Simulation summary

Crystal, Symmetry, System, Method, Remark, "Eb,n (classical, CC diagram, q = 0 before capture) [eV]"
monoclinic HfO2, P21/c, "N on O's site next to N on O's site, on the O site with 4 Hf neighbours at a mean 2.20 Å and the O site with 4 Hf neighbours at a mean 2.20 Å, net spin 0 μB at charge 0 and 1 μB at charge -1, in a metastable form at charge 0", r2SCAN, "one charge is never the lowest (negative U); a lower electronic state was found; the carrier changes its orbital on the way; from an extrapolated curve; such barriers missed their lab check, and real ones can be far lower", 0.01
c-silicon, -, "substitutional In dopant neighboring a substitutional In dopant, net spin moment: 0 μB for charge 0, 1 μB for charge -1", HSE06, "from an extrapolated curve; such barriers missed their lab check, and real ones can be far lower", 0.02